Simulation summary

According to rev-vdW-DF2, TiPtSe4 (P2/m) has a heat of formation of -0.68 eV per atom. According to revTPSS, LiAlSn2O6 (Pmm2) (remark: doubtful: it includes the strain energy of another functional's geometry) has a heat of formation of -1.82 eV per atom. At the OFR2 level, RuCoNi2 (Imm2) (remark: doubtful: it includes the strain energy of another functional's geometry) shows a heat of formation of 0.13 eV per atom. At the TM level, LaNbB4 (P6/mmm) shows a heat of formation of -0.67 eV per atom. At the HSE06 hybrid DFT level, Lu4Sn3GeO14 (R-3m) shows a heat of formation of -2.68 eV per atom. According to GGA-PBEsol, Rh2CoRuAl4 (R-3m) has a heat of formation of -0.88 eV per atom. According to HSE06 hybrid DFT, Ag2HfTeO6 (Fm-3m) has a heat of formation of -1.53 eV per atom. At the GGA-PBEsol level, Co5Ag3 (Pmm2) shows a heat of formation of 0.39 eV per atom. According to GGA-PBEsol, Ga5AlP4Sb2 (Pmm2) has a heat of formation of -0.28 eV per atom. According to GGA-PBEsol, UPS (I4/mmm) has a heat of formation of -1.20 eV per atom. According to PET-OMAD-S (machine-learned potential), Ti5W4Al (P4/mmm) has a heat of formation of -0.05 eV per atom. At the GGA-PBEsol level, CsLiHg4Bi2 (P3m1) shows a heat of formation of -0.19 eV per atom.